DFT results

When the complex formed by a substitutional Ga atom and a Fe interstitial defect (Ga_Si–Feᵢ) in diamond cubic silicon (Fd-3m, #227) (net spin 4 μB at charge +1 and 3 μB at charge 0) is calculated with HSE06, the mass-weighted structural difference ΔQ = (Σ m_i ΔR_i²)^½ between charge states +1 and 0 is 1.33 amu^½ Å and the largest single-atom relaxation between charge states +1 and 0 is 0.14 Å.
We ran r²SCAN on Cu incorporated on the Al sublattice (Cu_Al) in α-alumina (R-3c, #167) (net spin 1 μB at charge -1 and 0 μB at charge -2) and found that its mass-weighted structural difference ΔQ = (Σ m_i ΔR_i²)^½ between charge states -1 and -2 is 3.97 amu^½ Å and its largest single-atom relaxation between charge states -1 and -2 is 0.46 Å.